Simulation summary

When the point defect Li_Zn in InGaZnO4 (P2/m, #10) (with its cations ordered, in its lowest form at each charge) is calculated with HSE06 (remark: the supercell may bias an open shell's anisotropy; not checked against measurements), the lowest principal value of the elastic dipole (positive if it expands the crystal) (charge 0) is -2.1 eV, the middle principal value of the elastic dipole (positive if it expands the crystal) (charge 0) is -0.7 eV and the highest principal value of the elastic dipole (positive if it expands the crystal) (charge 0) is 0.9 eV. We ran r²SCAN on vanadium replacing Ni in B31 NiSi (remark: not checked against measurements) and found that its lowest principal value of the elastic dipole (positive if it expands the crystal) is 3.6 eV, its middle principal value of the elastic dipole (positive if it expands the crystal) is 6.2 eV and its highest principal value of the elastic dipole (positive if it expands the crystal) is 8.7 eV. We ran HSE06 on interstitial Au in diamond cubic Si (Fd-3m) (in its lowest form at each charge) and found that its lowest principal value of the elastic dipole (positive if it expands the crystal) (charge +1, Fermi level at the valence band top) is 8.8 eV, its middle principal value of the elastic dipole (positive if it expands the crystal) (charge +1, Fermi level at the valence band top) is 12.4 eV and its highest principal value of the elastic dipole (positive if it expands the crystal) (charge +1, Fermi level at the valence band top) is 12.4 eV. We ran r²SCAN on F on O's site next to a vacancy of O in HfZrO4 (Pc) (an ordered alloy, in its lowest form at each charge) (remark: not checked against measurements) and found that its lowest principal value of the elastic dipole (positive if it expands the crystal) (charge +1, Fermi level at the valence band top) is -5.4 eV, its middle principal value of the elastic dipole (positive if it expands the crystal) (charge +1, Fermi level at the valence band top) is -3.1 eV and its highest principal value of the elastic dipole (positive if it expands the crystal) (charge +1, Fermi level at the valence band top) is 2.6 eV. When the point defect F_i in zircon-type ZrSiO4 (in the lowest form on its migration path) is calculated with r²SCAN (remark: a rival form or path lies close; not checked against measurements), the lowest principal value of the elastic dipole (positive if it expands the crystal) (charge -1, Fermi level at the valence band top) is 1.6 eV, the middle principal value of the elastic dipole (positive if it expands the crystal) (charge -1, Fermi level at the valence band top) is 6.2 eV and the highest principal value of the elastic dipole (positive if it expands the crystal) (charge -1, Fermi level at the valence band top) is 6.5 eV. When a nearest-neighbor V_C–V_C pair in 3C-SiC (F-43m, #216) (in its lowest form at each charge) is calculated with HSE06 (remark: not checked against measurements), the lowest principal value of the elastic dipole (positive if it expands the crystal) (charge +1, Fermi level at the valence band top) is -25.7 eV, the middle principal value of the elastic dipole (positive if it expands the crystal) (charge +1, Fermi level at the valence band top) is -2.6 eV and the highest principal value of the elastic dipole (positive if it expands the crystal) (charge +1, Fermi level at the valence band top) is 14.4 eV. We ran DD-r²SCAN on a nearest-neighbor F_O–V_N pair in sinoite (Si2N2O) (in its lowest form at each charge) (remark: not checked against measurements) and found that its lowest principal value of the elastic dipole (positive if it expands the crystal) (charge -2, Fermi level at the valence band top) is -13.4 eV, its middle principal value of the elastic dipole (positive if it expands the crystal) (charge -2, Fermi level at the valence band top) is 2.4 eV and its highest principal value of the elastic dipole (positive if it expands the crystal) (charge -2, Fermi level at the valence band top) is 11.8 eV. When the point defect F_i in zincblende BN (in the lowest form on its migration path) is calculated with HSE06 (remark: depends on the cell's size; not checked against measurements), the lowest principal value of the elastic dipole (positive if it expands the crystal) (charge +1, Fermi level at the valence band top) is 9.5 eV, the middle principal value of the elastic dipole (positive if it expands the crystal) (charge +1, Fermi level at the valence band top) is 12.2 eV and the highest principal value of the elastic dipole (positive if it expands the crystal) (charge +1, Fermi level at the valence band top) is 56.0 eV.